Calculated properties

monoclinic RbMgMnCl6 (C2); GGA-PBEsol; E_f -1.55 eV atom⁻¹
hexagonal Co6HfGe4 (P-6m2); HSE; E_f -0.02 eV atom⁻¹
orthorhombic Ni2AlSi3 (C2221); r²SCAN; E_f -0.42 eV atom⁻¹
orthorhombic ScCo2Zn (Cmcm); r²SCAN (remark: doubtful: it relaxed to a cell whose proportions differ from the given one's by over 8%); E_f -0.15 eV atom⁻¹
tetragonal Zr2Ti2VN5 (I4mm); HSE (remark: doubtful: it includes the strain energy of another functional's geometry); E_f -1.59 eV atom⁻¹
HfRu2Si2 (I4/mmm); r2SCAN-L (remark: doubtful: it includes the strain energy of another functional's geometry); E_f -0.67 eV atom⁻¹
tetragonal Nb3B2 (P4/mbm); SCAN (remark: doubtful: it includes the strain energy of another functional's geometry); E_f -0.64 eV atom⁻¹
Al4NPAs2 (Pmm2); WC (remark: doubtful: it includes the strain energy of another functional's geometry); E_f -0.55 eV atom⁻¹
monoclinic HfZrTiNi4AsP3 (Pm); SevenNet-0 (machine-learned potential); E_f -0.96 eV atom⁻¹
monoclinic ZrSnS4 (C2/c); rev-vdW-DF2; E_f -1.05 eV atom⁻¹
monoclinic In2Ga4Te3S3 (Cm), 2D sheet, layer number N = 1; r2SCAN+D3(BJ)-ATM; E_f -0.50 eV atom⁻¹
cubic MgRh3B (Pm-3m); WC; E_f -0.37 eV atom⁻¹
orthorhombic ordered Zr0.4Ti0.6N (Immm); HSE (remark: doubtful: it includes the strain energy of another functional's geometry); E_f -1.77 eV atom⁻¹
monoclinic MgCdZnO3 (P2/m); PBEsol+D3 (remark: doubtful: it includes the strain energy of another functional's geometry); E_f -1.92 eV atom⁻¹
W5Mo3 (R32); MACE-MPA-0 (machine-learned potential); E_f 0.14 eV atom⁻¹
PtAuAg2 (P-6m2); MS-PBEl (remark: doubtful: it includes the strain energy of another functional's geometry); E_f -0.03 eV atom⁻¹
CaCu4Zn2 (I4/mmm); PET-OMAD-S (machine-learned potential); E_f -0.13 eV atom⁻¹
Mg6Zn2Se5STe2 (Fmm2); GGA-PBEsol; E_f -1.00 eV atom⁻¹
tetragonal ZrTe (P4/nmm), 2D sheet, layer number N = 1; vdW-DF3-opt2; E_f -0.76 eV atom⁻¹
C40 TaGe2 (P6422); TM (remark: doubtful: it includes the strain energy of another functional's geometry); E_f -0.41 eV atom⁻¹
cubic HfAu2Zn (Fm-3m); PET-OMat-S (machine-learned potential); E_f -0.46 eV atom⁻¹
trigonal K6O2Se (P-31m); DFT-LDA (remark: doubtful: it includes the strain energy of another functional's geometry); E_f -1.29 eV atom⁻¹
tetragonal ordered Ta0.25Nb0.75W (I4mm); PET-OMat-S (machine-learned potential); E_f -0.04 eV atom⁻¹
monoclinic Pd2NiSiGe3 (Cm); GGA-PBEsol; E_f -0.32 eV atom⁻¹
monoclinic Ba2Mg4Te5S (C2); GGA-PBEsol; E_f -1.18 eV atom⁻¹
rhombohedral GeRhTe3 (R-3); rMS-RPBEl (remark: doubtful: it includes the strain energy of another functional's geometry); E_f -0.30 eV atom⁻¹
TaIrCu4 (F-43m); LAK (remark: doubtful: it includes the strain energy of another functional's geometry); E_f -0.13 eV atom⁻¹
orthorhombic Zr3AlC (Cmcm); r²SCAN; E_f -0.71 eV atom⁻¹
orthorhombic NaCaClBr2 (Cmcm); HSE; E_f -2.13 eV atom⁻¹
monoclinic K2Li4LuScSb4 (C2/m); DFT-LDA (remark: doubtful: it includes the strain energy of another functional's geometry); E_f -0.74 eV atom⁻¹
cubic Fr2PdBr6 (Fm-3m); HSE; E_f -1.14 eV atom⁻¹
Ru5PdGa6 (Immm); r2SCAN+rVV10+SOC (remark: doubtful: it includes the strain energy of another functional's geometry); E_f -0.42 eV atom⁻¹